{"compound": "ordered Zr0.5Ti0.5O2", "space_group": "P-4m2, No. 115", "system": "at a pressure of 3 GPa", "method": "GGA-PBEsol", "average volume per atom [Å³ per atom]": 10.2}
{"compound": "HfTa3Si4", "space_group": "Pmm2, No. 25", "system": "at a pressure of 7.5 GPa", "method": "GGA-PBE", "average volume per atom [Å³ per atom]": 15.8}
{"compound": "cubic BaTiO3", "space_group": "Pm-3m", "method": "PBEsol0", "theoretical minimum direct band gap [eV]": 3.903, "measured": "band gap = 3.41 eV (thermal gap from high-temperature equilibrium conductivity (above 600 C), conductivity minimum vs PO2)"}
{"compound": "PtNiCu2", "space_group": "C2/m, No. 12", "system": "at a pressure of 4.5 GPa", "method": "GGA-PBE", "distance from nickel to the furthest atom in its first coordination sphere [angstrom]": 2.657, "relative volume variation [%]": -2.292}
{"compound": "Na6O2BrI", "space_group": "P4/mmm, No. 123", "system": "ε_biax = +0.5% in the (100) plane", "method": "GGA-PBE", "directionally averaged hole effective mass (harmonic mean) [mₑ]": 1.381, "energy relative to the unstrained structure [meV per atom]": 0.177, "average in-plane stress (tensile positive) [GPa]": 0.315}
{"compound": "MgGeO3", "space_group": "R32", "method": "PBEsol+D3(BJ)", "me* [mₑ]": 0.31}
{"compound": "Mg2Zn3O5", "space_group": "Cm", "system": "+1.5% uniaxial strain along [100], other dimensions held", "method": "HSE06@PBE", "theoretical energy gap [eV]": 3.41, "measured": "Zn0.6Mg0.4O (alloy, wurtzite, P63mc): optical gap = 4.35 eV (film, 298 K, approximate, excitonic absorption edge, barrier layers, optical transmittance)"}
{"compound": "TaWNi6", "space_group": "P-6m2", "method": "PET-OMat-S (machine-learned potential)", "heat of formation [eV atom⁻¹]": -0.18}